{"compound": "Sc2SbAsSe6", "space_group": "No. 6", "method": "PET-OMat-S (machine-learned potential)", "isotropic shear modulus μ (Hill approximation) [GPa]": 13.38, "Hill-averaged Young's modulus [GPa]": 35.13, "frequency of the highest optical mode at Γ in the computed cell [cm^-1]": 265.3, "enthalpy of mixing ΔH_mix from the P21/m end members ScAsSe3 and ScSbSe3 [meV atom⁻¹]": 3.580, "Poisson's ratio (Voigt–Reuss–Hill average)": 0.312, "polycrystalline P-wave velocity [km/s]": 3.207}
{"compound": "Au3TaS3Te", "space_group": "R3m", "method": "PET-MAD-S 1.6 (machine-learned potential)", "isotropic shear modulus μ (Hill approximation) [GPa]": 19.97, "Hill-averaged Young's modulus [GPa]": 51.21, "C11 [GPa]": 71.06, "C12 [GPa]": 24.77, "C13 [GPa]": 29.81, "C33 [GPa]": 46.81}
{"compound": "BiK2CsF6", "space_group": "No. 146", "method": "PBEsol", "isotropic shear modulus μ (Hill approximation) [GPa]": 10.15, "Hill-averaged Young's modulus [GPa]": 26.87, "C11 [GPa]": 44.81, "C12 [GPa]": 24.42, "C13 [GPa]": 18.52, "C33 [GPa]": 27.36}
{"compound": "BaSrZnAsSb", "space_group": "Pm", "method": "MACE-MPA-0 (machine-learned potential)", "isotropic shear modulus μ (Hill approximation) [GPa]": 14.63, "Hill-averaged Young's modulus [GPa]": 37.68, "frequency of the highest optical mode at Γ in the computed cell [cm^-1]": 240.3, "enthalpy of mixing ΔH_mix from the P21/m end members Ba2ZnAsSb and Sr2ZnAsSb [meV atom⁻¹]": 4.023, "Poisson's ratio (Voigt–Reuss–Hill average)": 0.287, "polycrystalline P-wave velocity [km/s]": 3.198}
{"compound": "Ca2O5I", "space_group": "No. 5", "method": "SevenNet-0 (machine-learned potential)", "isotropic shear modulus μ (Hill approximation) [GPa]": 26.71, "Hill-averaged Young's modulus [GPa]": 70.39, "Poisson's ratio (Voigt–Reuss–Hill average)": 0.318, "polycrystalline P-wave velocity [km/s]": 5.259, "polycrystalline transverse sound velocity [km/s]": 2.718, "θD from the mean sound velocity [K]": 356.0}
{"compound": "Au2Co4MnMgN2", "space_group": "No. 139", "method": "PET-OMat-S (machine-learned potential)", "isotropic shear modulus μ (Hill approximation) [GPa]": 77.60, "Hill-averaged Young's modulus [GPa]": 201.3, "C11 [GPa]": 318.3, "C12 [GPa]": 115.0, "C13 [GPa]": 93.27, "C33 [GPa]": 261.3}
{"compound": "CdCsP", "space_group": "No. 129", "method": "PET-OMat-S+D3(BJ) (machine-learned potential)", "isotropic shear modulus μ (Hill approximation) [GPa]": 16.30, "Hill-averaged Young's modulus [GPa]": 40.09, "C11 [GPa]": 57.67, "C12 [GPa]": 13.26, "C13 [GPa]": 15.10, "C33 [GPa]": 29.79}
{"compound": "TaWGe2Si2", "space_group": "No. 8", "method": "SevenNet-0 (machine-learned potential)", "isotropic shear modulus μ (Hill approximation) [GPa]": 53.41, "Hill-averaged Young's modulus [GPa]": 145.0, "Poisson's ratio (Voigt–Reuss–Hill average)": 0.357, "polycrystalline P-wave velocity [km/s]": 4.832, "polycrystalline transverse sound velocity [km/s]": 2.277, "θD from the mean sound velocity [K]": 307.9}
{"compound": "Sc3CoRuNi", "space_group": "I4/mmm", "method": "HSE06", "isotropic shear modulus μ (Hill approximation) [GPa]": 76.51, "Hill-averaged Young's modulus [GPa]": 192.6, "Poisson's ratio (Voigt–Reuss–Hill average)": 0.259, "polycrystalline P-wave velocity [km/s]": 6.127, "polycrystalline transverse sound velocity [km/s]": 3.496, "θD from the mean sound velocity [K]": 462.6}
{"compound": "HgZn4S3Se2", "space_group": "R3m", "method": "PBEsol", "isotropic shear modulus μ (Hill approximation) [GPa]": 26.84, "Hill-averaged Young's modulus [GPa]": 71.08, "C11 [GPa]": 101.9, "C12 [GPa]": 49.71, "C13 [GPa]": 43.36}
{"compound": "PbPt2Zr2Si", "space_group": "No. 160", "method": "PET-OMat-S (machine-learned potential)", "isotropic shear modulus μ (Hill approximation) [GPa]": 60.41, "Hill-averaged Young's modulus [GPa]": 157.4, "C11 [GPa]": 217.0, "C12 [GPa]": 94.06, "C13 [GPa]": 89.19, "C33 [GPa]": 219.1}
{"compound": "SrZn2O3", "space_group": "Immm", "method": "MACE-MPA-0 (machine-learned potential)", "isotropic shear modulus μ (Hill approximation) [GPa]": 56.25, "Hill-averaged Young's modulus [GPa]": 145.8, "Poisson's ratio (Voigt–Reuss–Hill average)": 0.296, "polycrystalline P-wave velocity [km/s]": 5.816, "polycrystalline transverse sound velocity [km/s]": 3.132, "θD from the mean sound velocity [K]": 444.4}
{"compound": "Zn2Ge2P3Sb", "space_group": "No. 5", "method": "PET-OMat-S+D3(BJ) (machine-learned potential)", "isotropic shear modulus μ (Hill approximation) [GPa]": 41.18, "Hill-averaged Young's modulus [GPa]": 103.6, "Poisson's ratio (Voigt–Reuss–Hill average)": 0.258, "polycrystalline P-wave velocity [km/s]": 5.174, "polycrystalline transverse sound velocity [km/s]": 2.957, "θD from the mean sound velocity [K]": 351.1}
{"compound": "CdAgCsSe2", "space_group": "No. 67", "method": "SevenNet-0 (machine-learned potential)", "isotropic shear modulus μ (Hill approximation) [GPa]": 5.21, "Hill-averaged Young's modulus [GPa]": 13.69, "frequency of the highest optical mode at Γ in the computed cell [cm^-1]": 212.9, "Poisson's ratio (Voigt–Reuss–Hill average)": 0.315, "polycrystalline P-wave velocity [km/s]": 1.945, "polycrystalline transverse sound velocity [km/s]": 1.011}
{"compound": "InGa2AlSb3As", "space_group": "P1", "method": "MACE-MPA-0 (machine-learned potential)", "isotropic shear modulus μ (Hill approximation) [GPa]": 23.95, "Hill-averaged Young's modulus [GPa]": 61.72, "frequency of the highest optical mode at Γ in the computed cell [cm^-1]": 297.4, "enthalpy of mixing ΔH_mix from the Cm end members In3AlSb3As and Ga3AlSb3As [meV atom⁻¹]": 5.844, "Poisson's ratio (Voigt–Reuss–Hill average)": 0.288, "Vickers hardness (empirical model) [GPa]": 3.617}
{"compound": "InNaRb2I4", "space_group": "No. 10", "method": "PET-MAD-S 1.6 (machine-learned potential)", "isotropic shear modulus μ (Hill approximation) [GPa]": 6.84, "Hill-averaged Young's modulus [GPa]": 17.46, "Poisson's ratio (Voigt–Reuss–Hill average)": 0.277, "polycrystalline P-wave velocity [km/s]": 2.383, "polycrystalline transverse sound velocity [km/s]": 1.324, "θD from the mean sound velocity [K]": 124.9}
{"compound": "Zn3Sr2O5", "space_group": "No. 71", "method": "rigid-ion Morse (force field)", "isotropic shear modulus μ (Hill approximation) [GPa]": 57.81, "Hill-averaged Young's modulus [GPa]": 148.1, "Poisson's ratio (Voigt–Reuss–Hill average)": 0.281, "polycrystalline P-wave velocity [km/s]": 5.690, "polycrystalline transverse sound velocity [km/s]": 3.140, "θD from the mean sound velocity [K]": 445.5}
{"compound": "AlLuY2O6", "space_group": "No. 148", "method": "PBEsol", "isotropic shear modulus μ (Hill approximation) [GPa]": 74.72, "Hill-averaged Young's modulus [GPa]": 191.1, "C11 [GPa]": 326.5, "C12 [GPa]": 127.9, "C13 [GPa]": 54.20}
{"compound": "Al2GaB2As5", "space_group": "No. 160", "method": "PBEsol", "isotropic shear modulus μ (Hill approximation) [GPa]": 52.15, "Hill-averaged Young's modulus [GPa]": 130.2, "C11 [GPa]": 155.3, "C12 [GPa]": 45.31, "C13 [GPa]": 43.61}
{"compound": "Hg4SSe2Te", "space_group": "No. 156", "method": "Stillinger-Weber (force field)", "isotropic shear modulus μ (Hill approximation) [GPa]": 17.26, "Hill-averaged Young's modulus [GPa]": 46.53, "C11 [GPa]": 72.63, "C12 [GPa]": 40.03, "C13 [GPa]": 37.76, "C33 [GPa]": 82.33}
{"compound": "Al2Sr2O5", "space_group": "No. 12", "method": "PBEsol", "isotropic shear modulus μ (Hill approximation) [GPa]": 67.30, "Hill-averaged Young's modulus [GPa]": 169.1, "Poisson's ratio (Voigt–Reuss–Hill average)": 0.256, "polycrystalline P-wave velocity [km/s]": 6.747, "polycrystalline transverse sound velocity [km/s]": 3.863}
{"compound": "InNi3Al2", "space_group": "No. 166", "method": "PET-OMat-S (machine-learned potential)", "isotropic shear modulus μ (Hill approximation) [GPa]": 41.22, "Hill-averaged Young's modulus [GPa]": 111.5, "C11 [GPa]": 202.0, "C12 [GPa]": 90.95, "C13 [GPa]": 98.37, "C33 [GPa]": 158.3}
{"compound": "CdZn4Se4Te", "space_group": "R3m", "method": "SevenNet-l3i5 (machine-learned potential)", "isotropic shear modulus μ (Hill approximation) [GPa]": 17.76, "Hill-averaged Young's modulus [GPa]": 47.68, "C11 [GPa]": 74.63, "C12 [GPa]": 35.37, "C13 [GPa]": 34.89, "C33 [GPa]": 96.30}
{"compound": "AgYGe2S4", "space_group": "No. 10", "method": "PET-OMat-S (machine-learned potential)", "isotropic shear modulus μ (Hill approximation) [GPa]": 30.07, "Hill-averaged Young's modulus [GPa]": 78.45, "Poisson's ratio (Voigt–Reuss–Hill average)": 0.304, "polycrystalline P-wave velocity [km/s]": 4.795, "polycrystalline transverse sound velocity [km/s]": 2.542, "θD from the mean sound velocity [K]": 306.7}